PBE0-D3(BJ) gives the gas-phase reaction [CoCl2]2 → 2 CoCl2 (remark: not checked against measurements; a ground state's spin is unsure) a ΔH_diss(298 K) of 126.4 kJ/mol and an entropy of reaction at 298 K and 1 bar of 142 J/(mol K). r2SCAN-D4//PBE0-D3(BJ) predicts that the gas-phase reaction [Al(NHMe)3]2 → 2 Al(NHMe)3 (remark: not checked against measurements) has a ΔH_diss(298 K) of 224.6 kJ/mol. r2SCAN-D4//PBE0-D3(BJ) gives the gas-phase reaction [IrCl(PF3)2]2 → 2 IrCl(PF3)2 (remark: not checked against measurements) a ΔH_diss(298 K) of 187.6 kJ/mol. r2SCAN-D4//PBE0-D3(BJ) gives the gas-phase reaction [CaH2]2 → 2 CaH2 (remark: not checked against measurements) a ΔH_diss(298 K) of 236.2 kJ/mol. r2SCAN-D4//PBE0-D3(BJ) predicts that the gas-phase reaction [Al(nPr)3]2 → 2 Al(nPr)3 has a ΔH_diss(298 K) of 90.2 kJ/mol. ωB97M-V//PBE0-D3(BJ) predicts that the gas-phase reaction [Ta(NH2)5]2 → 2 Ta(NH2)5 (remark: not checked against measurements) has a ΔH_diss(298 K) of 135.4 kJ/mol, a Gibbs free energy change of the reaction at 298 K and 1 bar of 68 kJ/mol, a Gibbs free energy change of the reaction at 500 K and 1 bar of 21 kJ/mol and a Gibbs free energy change of the reaction at 700 K and 1 bar of -25 kJ/mol. ωB97M-V//PBE0-D3(BJ) gives the gas-phase reaction [GaMe2(NH2)]2 → 2 GaMe2(NH2) (remark: not checked against measurements) a ΔH_diss(298 K) of 182.7 kJ/mol, a Gibbs free energy change of the reaction at 298 K and 1 bar of 117 kJ/mol, a Gibbs free energy change of the reaction at 500 K and 1 bar of 73 kJ/mol and a Gibbs free energy change of the reaction at 700 K and 1 bar of 30 kJ/mol. RPBE//PBE0-D3(BJ) gives the gas-phase reaction Cu2I2 → 2 CuI (remark: not checked against measurements) a dissociation enthalpy ΔH_diss at 298 K of 184.3 kJ/mol. r2SCAN-D4//PBE0-D3(BJ) predicts that the gas-phase reaction [Cd(OtBu)2]2 → 2 Cd(OtBu)2 (remark: not checked against measurements) has a ΔH_diss(298 K) of 159.0 kJ/mol. ωB97M(2)//PBE0-D3(BJ) predicts that the gas-phase reaction [Ga(OMe)3]2 → 2 Ga(OMe)3 (remark: not checked against measurements) has a ΔH_diss(298 K) of 204.0 kJ/mol. ωB97M(2)//PBE0-D3(BJ) gives the gas-phase reaction [BH2(vinyl)]2 → 2 BH2(vinyl) (remark: not checked against measurements) a ΔH_diss(298 K) of 120.0 kJ/mol. PBE0-D3(BJ) gives the gas-phase reaction [ZnH(NEtMe)]2 → 2 ZnH(NEtMe) (remark: not checked against measurements) a ΔH_diss(298 K) of 137.9 kJ/mol and an entropy of reaction at 298 K and 1 bar of 202 J/(mol K). optB88-vdW//PBE0-D3(BJ) predicts that the gas-phase reaction Rh2Cl6 → 2 RhCl3 (remark: not checked against measurements; a ground state's spin is unsure) has a dissociation enthalpy ΔH_diss at 298 K of 154.2 kJ/mol. RPBE//PBE0-D3(BJ) predicts that the gas-phase reaction Cu2(Me-amd)2 → 2 Cu(Me-amd) (Me-amd: N,N'-dimethylacetamidinate) (remark: not checked against measurements) has a dissociation enthalpy ΔH_diss at 298 K of 363.5 kJ/mol. PBE0-D3(BJ) gives the gas-phase reaction [InMe2(OAc)]2 → 2 InMe2(OAc) (remark: not checked against measurements) a ΔH_diss(298 K) of 84.3 kJ/mol and an entropy of reaction at 298 K and 1 bar of 207 J/(mol K). r2SCAN-D4//PBE0-D3(BJ) predicts that the gas-phase reaction Ta2Cl10 → 2 TaCl5 (remark: not checked against measurements) has a dissociation enthalpy ΔH_diss at 298 K of 49.3 kJ/mol. CCSD(T)//PBE0-D3(BJ) predicts that the gas-phase reaction [GaMeCl2]2 → 2 GaMeCl2 has a ΔH_diss(298 K) of 100.9 kJ/mol. r2SCAN-D4//PBE0-D3(BJ) gives the gas-phase reaction [Zr(NMe2)4]2 → 2 Zr(NMe2)4 (remark: not checked against measurements) a ΔH_diss(298 K) of 66.3 kJ/mol. PBE0-D3(BJ) predicts that the gas-phase reaction [B(NHtBu)3]2 → 2 B(NHtBu)3 (remark: not checked against measurements; a species has a lower, rearranged form; the dimer is a loose pair) has a ΔH_diss(298 K) of 30.4 kJ/mol and an entropy of reaction at 298 K and 1 bar of 202 J/(mol K). RPBE//PBE0-D3(BJ) predicts that the gas-phase reaction Al2Cl6 → 2 AlCl3 (remark: not checked against measurements) has a dissociation enthalpy ΔH_diss at 298 K of 82.5 kJ/mol. r2SCAN-D4//PBE0-D3(BJ) predicts that the gas-phase reaction [AlCl2Br]2 → 2 AlCl2Br has a ΔH_diss(298 K) of 126.4 kJ/mol. ωB97M-V//PBE0-D3(BJ) gives the gas-phase reaction [ZnCl2]2 → 2 ZnCl2 (remark: not checked against measurements) a ΔH_diss(298 K) of 84.8 kJ/mol, a Gibbs free energy change of the reaction at 298 K and 1 bar of 45 kJ/mol, a Gibbs free energy change of the reaction at 500 K and 1 bar of 17 kJ/mol and a Gibbs free energy change of the reaction at 700 K and 1 bar of -12 kJ/mol. ωB97M(2)//PBE0-D3(BJ) gives the gas-phase reaction [AgBr]2 → 2 AgBr (remark: not checked against measurements) a ΔH_diss(298 K) of 191.8 kJ/mol. PBE0-D3(BJ) gives the gas-phase reaction [TaMe5]2 → 2 TaMe5 (remark: not checked against measurements; the dimer is a loose pair) a ΔH_diss(298 K) of 14.8 kJ/mol and an entropy of reaction at 298 K and 1 bar of 137 J/(mol K).